Sr2TaNO3 (Cmcm), -2.4% biaxial strain in the (010) plane
functional: DFT (PBEsol)
cell volume per atom: 14.1 Å³ per atom

PbTe3 (P4/mmm)
functional: DFT-LDA
remark: doubtful
density of states N(E) averaged over approximately EF ± 0.2 eV: 0.434 states/eV per atom
average band velocity magnitude at EF: 10.40 10⁵ m/s

W4Nb3Mo (Cm), -0.75% biaxial strain in the (001) plane
functional: r2SCAN meta-GGA
frequency of the lowest Γ-point optical mode (negative values denote imaginary frequencies): 147.0 cm^-1

AlIn2AgF6 (Fm-3m, No. 225)
functional: LAK
cell volume per atom: 15.7 Å³ per atom

Pt3W (Pmmm, No. 47)
functional: r2SCAN meta-GGA
density of states N(E) averaged over approximately EF ± 0.2 eV: 0.606 states/eV per atom
average band velocity magnitude at EF: 6.019 10⁵ m/s
orientationally averaged unscreened plasma frequency: 6.693 eV
bulk resistivity × MFP, directional mean: 7.624 10⁻¹⁶ Ω m²

SnGaMg4 (P4/mmm, No. 123)
functional: PET-OMAD-S (machine-learned potential)
C44: 22.34 GPa
polycrystalline Poisson's ratio ν (Hill average): 0.288
polycrystalline longitudinal sound velocity: 4.523 km/s
polycrystalline shear wave velocity: 2.470 km/s
Debye temperature from elastic constants: 284.5 K

HgCu2SiSe4 (I-42m, No. 121)
functional: PBEsol+U
conduction-band effective mass: 0.06 m₀

TiHf2N2 (R-3m, No. 166)
functional: OFR2
cell volume per atom: 12.8 Å³ per atom

FeAlSr6O2 (Fm-3m, No. 225)
functional: MACE-MPA-0 (machine-learned potential)
cell volume per atom: 28.3 Å³ per atom

MgGeN2O8 (C2/m, No. 12)
functional: MVS
conduction-band effective mass: 0.51 m₀

diindium trisulfide (In2S3) (Imm2, No. 44), +2% axial strain in the [100] direction
functional: DFT (PBEsol)
remark: doubtful
orientationally averaged electronic relative permittivity εr,∞: 6.584
direction-averaged n(0): 2.566
lab value: In2S3 (γ, P-3m1): refractive index 2.84 (300 K, Sb-doped); unstrained In2S3 (I41/amd): electronic permittivity 6.5

Al2Ag2SSe3 (C2, No. 5), +1.2% axial strain in the [100] direction
functional: r2SCAN meta-GGA
low-frequency dielectric constant: 8.3

Na2ZnSiSe4 (I-42m)
functional: PBEsol+D4
low-frequency dielectric constant: 12.3

Cd5MgSSe5 (R3)
functional: r2SCAN meta-GGA
cell volume per atom: 27.8 Å³ per atom

ferroelectric LiNbO3 (R3c)
functional: QSGW
theoretical energy gap: 6.30 eV
lab value: band gap 4.0 eV (trigonal)

Cd2Zn2S3Se (P3m1)
functional: DFT (PBEsol)
C13: 44.77 GPa
C33: 124.0 GPa
C44: 16.48 GPa
polycrystalline Poisson's ratio ν (Hill average): 0.351
polycrystalline longitudinal sound velocity: 4.343 km/s
polycrystalline shear wave velocity: 2.080 km/s

ScLaNa2SeS3 (Pm, No. 6), +2% isotropic strain within the (010) plane
functional: r2SCAN meta-GGA
maximum first-shell bond length around selenium: 3.052 Å
lattice strain Δd/d0 of the (010) planes: -1.003 %

bismuth thiochloride (BiSCl) (P3m1, No. 156)
functional: rVV10
remark: without LO-TO splitting
highest-frequency Γ mode without LO–TO splitting: 254 cm^-1

GaAlIn2Se4 (P1, No. 1)
functional: DFT (PBEsol)
cell volume per atom: 25.8 Å³ per atom

Zn2AuY3 (P4/mmm, No. 123)
functional: DFT (PBEsol)
bulk modulus K: 74 GPa

Zr2Ta2Pt (I4/mmm)
functional: DFT (PBEsol)
density of states N(E) averaged over approximately EF ± 0.2 eV: 0.926 states/eV per atom
G_Hill: 61.26 GPa
Young's modulus (Voigt–Reuss–Hill average): 164.3 GPa
C11: 248.9 GPa
C12: 134.2 GPa
C13: 138.8 GPa

HgMgO2 (R-3m, No. 166)
functional: DFT (PBEsol)
hole effective mass mh* harmonically averaged over directions: 1.297 m₀
G_Hill: 29.39 GPa
Young's modulus (Voigt–Reuss–Hill average): 80.54 GPa
C11: 144.0 GPa
C12: 48.34 GPa

CGe6Si (P3m1, No. 156)
functional: mBEEF
density of states N(E) averaged over approximately EF ± 0.2 eV: 0.063 states/eV per atom

KNaCdS2 (I-4m2)
functional: r2SCAN+D3(BJ)
hole effective mass mh* harmonically averaged over directions: 0.783 m₀

PdInBi (P63mc)
functional: DFT (PBEsol)
bulk modulus K: 72 GPa

ZnCuCa4 (P4/mmm, No. 123)
functional: PET-OMat-S (machine-learned potential)
E_f: -0.11 eV/atom

Al2V3Ti3C4 (P-3m1, No. 164), constrained to the Ti3Ta3Al2C4 lattice
functional: r2SCAN meta-GGA
300 K lattice-scattering resistivity in the basal plane: 26.36 μΩ·cm
c-axis electron-phonon resistivity at room temperature: 272.6 μΩ·cm
λep: 0.242
average distance an electron travels between collisions at room temperature: 7.526 nm

Hg3SSe2 (P3m1, No. 156), -1.6% axial strain in the [11-20] direction
functional: r2SCAN meta-GGA
a-axis length: 4.322 Å
unit-cell parameter c: 21.24 Å
D_calc: 7.753 g/cm^3
mean nearest-neighbour (NN) spacing: 2.625 Å
shortest Hg–neighbor distance in the first coordination shell: 2.567 Å
maximum first-shell bond length around mercury: 2.691 Å

MnSrCs2Br6 (P-3m1, No. 164)
functional: DFT (PBEsol)
conduction-band effective mass: 2.05 m₀

CuCdCa4O6 (C2/m, No. 12)
functional: TPSS
net spin moment: 0.08 μ_B/atom

Ba2GaAl (R3m)
functional: optB88-vdW
remark: doubtful
average band velocity magnitude at EF: 2.518 10⁵ m/s

PbGe9Si2 (P3m1, No. 156)
functional: r2SCAN meta-GGA
density of states N(E) averaged over approximately EF ± 0.4 eV: 0.119 states/eV per atom